Y4Pt3Ga16 (P4/mmm) | r²SCAN | electrons per atom (filled shells, Y 4d): 2.3 | band centre from the Fermi level (filled shells, Y 4d): -3.15 eV | electrons per atom (filled shells, Pt 5d): 8.9 | band centre from the Fermi level (filled shells, Pt 5d): -4.56 eV | electrons per atom (filled shells, Ga 4s): 1.1 | band centre from the Fermi level (filled shells, Ga 4s): -6.99 eV
Rb4Au2BiP (Amm2) | r²SCAN+rVV10 | electrons per atom (filled shells, Rb 4p): 6.0 | band centre from the valence band top (filled shells, Rb 4p): -12.32 eV | electrons per atom (filled shells, Au 5d): 9.7 | band centre from the valence band top (filled shells, Au 5d): -3.88 eV | electrons per atom (filled shells, Bi 6s): 1.8 | band centre from the valence band top (filled shells, Bi 6s): -10.13 eV